Computed values

compound	symmetry	system	observed	theory	result
orthorhombic PtPdGe2(100)	Pmn21	7.3 Å thick layer	-	DFT (PBE)	mean density of states in a window of roughly ±0.2 eV centred on EF 0.416 states/eV per atom
wurtzite CdO	P63mc	(10-10) surface, 12.6 Å film	CdO (Fm-3m): mean surface energy 0.5 J/m² (rough surface enthalpy from heat of dissolution of powder, heat of solution calorimetry)	DFT (PBEsol)	surface energy σ 0.80 J/m^2